Simulation summary

Crystal & Symmetry & Theory & Density of states within about 0.2 eV of the Fermi level [states/eV per atom] & Shear modulus (Hill average) [GPa] & Young's modulus (Hill average) [GPa] & Elastic constant C11 [GPa] & Elastic constant C12 [GPa] & Elastic constant C13 [GPa] \\
\hline
GeHf$_3$Si$_2$Ti$_3$ & P$\bar{6}$2m & r²SCAN & 0.493 & 94.77 & 234.6 & 279.7 & 77.63 & 107.0 \\